| Crystal | Case | Functional | Remark | Defect formation energy E^f[X^q] for q = +1 [eV] | Defect formation energy E^f[X^q] for q = -1 [eV] |
|---|---|---|---|---|---|
| substitutional nitrogen impurity (N_O) in amorphous In-Ga-Zn-O of composition In:Ga:Zn = 3:2:1 | at an O site originally bonded to Ga at 1.98 Å, Ga at 2.11 Å, In at 2.12 Å, In at 2.19 Å, Fermi level at the conduction band minimum, against ½N2 and ½O2 | HSE06 | a learned potential made the glass; not checked against measurements, and a related check on crystals missed; one site in one model | 5.95 | 3.80 |